Simulation summary

compound	space group	case	method	remark	formation energy [eV]
TaTi3Si2Ge2	Pmm2, No. 25	neutral V_Si (site 2 of 2), 32-atom supercell, referenced to the pure elements	vdW-DF2	doubtful: it includes the strain energy of another functional's geometry	0.85
Ba2TlNbO6	R-3	neutral Ba vacancy, 40-atom cell, from the pure elements	r²SCAN+rVV10	-	10.17
Ti2Si3	P63/mmc	neutral Si vacancy (7-fold site), 40-atom cell, Si-rich	GGA-PBEsol	-	2.39
InNbO4	Pnc2	neutral Nb interstitial, 24-atom cell, from the pure elements	HSE06 hybrid DFT	-	2.78
TaRu2Pt	P4/mmm	neutral Ta vacancy, 32-atom cell, from the pure elements	r2SCAN meta-GGA	-	5.01
TaNb8	I4/mmm, No. 139	neutral V_Nb (next to 8 Nb), 27-atom cell, Ta-rich growth conditions	HSE06 hybrid DFT	doubtful: it includes the strain energy of another functional's geometry	3.11
Nb3MoCo8	Cm, No. 8	neutral V_Co (site 2 of 6), 36-atom supercell, referenced to the pure elements	HSE06 hybrid DFT	doubtful: it includes the strain energy of another functional's geometry	0.78
α-Bi2SeO5	-	neutral Xe_i, 32-atom supercell, referenced to the pure elements	PBEsol+D3	doubtful: it includes the strain energy of another functional's geometry	2.92
TaNiGa	F-43m, No. 216	neutral V_Ni, 24-atom supercell, referenced to the pure elements	GGA-PBEsol	-	2.80
Ba2CuGa3Ge4	P-4m2	neutral Ge-on-Ga antisite (5-fold site), 30-atom cell, from the pure elements	r2SCAN meta-GGA	-	0.58
MgHf3Pd4	P4/mmm	neutral Pd vacancy, 32-atom cell, from the pure elements	r2SCAN meta-GGA	-	2.25
PtPdS4	P2_1/c, No. 14	neutral V_S (next to 2 Pt and 1 S), 24-atom supercell, referenced to the pure elements	LAK	doubtful: it includes the strain energy of another functional's geometry	2.45
WMo3C4	Pmn21	neutral Mo-on-W antisite, 32-atom cell, from the pure elements	r²SCAN+SOC	doubtful: it includes the strain energy of another functional's geometry	-0.02
YOs3B2	P6/mmm	neutral Y vacancy, 36-atom cell, from the pure elements	GGA-PBEsol	-	4.69
Y2Sc3In3N8	Cmm2, No. 35	neutral V_Sc (site 1 of 2), 32-atom supercell, referenced to the pure elements	GGA-PBEsol	doubtful	8.79
KMg2Cd2As3	R-3m, No. 166	neutral V_As (4-fold site), 32-atom supercell, referenced to the pure elements	r²SCAN+D3(BJ)-ATM	-	2.59
Pb5CdSe3Te3	P1	neutral Te-on-Pb antisite (next to 5 Se and 1 Te), 24-atom cell, from the pure elements	r2SCAN meta-GGA	doubtful: it includes the strain energy of another functional's geometry	1.97
Cd3Ga2GeO8	Cm, No. 8	neutral V_O (site 7 of 8), 28-atom supercell, referenced to the pure elements	SevenNet-0 (machine-learned potential)	-	4.10
Hf3Ti7Ga3Sb3	P-62m	neutral Sb interstitial, 32-atom cell, from the pure elements	GGA-PBEsol	-	0.01
ordered Sn0.25Si0.75	C2/m, No. 12	neutral Sn_i, 32-atom cell, Si-rich growth conditions	DFT-LDA	doubtful: it includes the strain energy of another functional's geometry	1.51
W4Ni9	R-3m, No. 166	neutral V_Ni (6-fold site), 52-atom cell, Ni-rich growth conditions	MACE-MPA-0 (machine-learned potential)	-	1.21
Ba2Pt3	C2/c, No. 15	neutral Pt_i, 30-atom cell, Ba-rich growth conditions	HSE06 hybrid DFT	doubtful: it includes the strain energy of another functional's geometry	2.74
Ca2Pt4Ga3Al	P-4m2	neutral Pt vacancy (site 2 of 3), 30-atom cell, from the pure elements	r2SCAN meta-GGA	-	2.07
cubic CsCdCl3	Pm-3m	neutral Cs vacancy, 40-atom cell, from the pure elements	MACE-MPA-0 (machine-learned potential)	-	4.79
Fr2CuF5	P4/mmm, No. 123	neutral V_Fr, 32-atom supercell, referenced to the pure elements	r²SCAN+D4	doubtful: it includes the strain energy of another functional's geometry	6.34
HfVBr6	P-31m, No. 162	neutral Li_i, 24-atom supercell, referenced to the pure elements	vdW-DF-C09	-	-1.64
In5Ga2P5As2	Imm2	neutral Ga vacancy (next to 4 P), 28-atom cell, from the pure elements	HSE06 hybrid DFT	doubtful: it includes the strain energy of another functional's geometry	5.17
La6Ge2Te3S	P-1, No. 2	neutral V_La (next to 1 Ge, 2 S and 3 Te), 36-atom supercell, referenced to the pure elements	WC	doubtful: it includes the strain energy of another functional's geometry	3.31
AcYTl2Se4	P2/m	neutral Tl-on-Ac antisite, 32-atom cell, from the pure elements	MACE-MPA-0 (machine-learned potential)	-	4.77
In7GaP7Sb	Cm, No. 8	neutral In_i, 32-atom supercell, referenced to the pure elements	r2SCAN meta-GGA	-	3.31
Sc3Ir2Sn	P4/mmm, No. 123	neutral V_Ir, 24-atom supercell, referenced to the pure elements	HSE06 hybrid DFT	doubtful: it includes the strain energy of another functional's geometry	2.98
SnGe6	P-1, No. 2	neutral V_Sn, 28-atom cell, Ge-rich growth conditions	GGA-PBEsol	-	2.12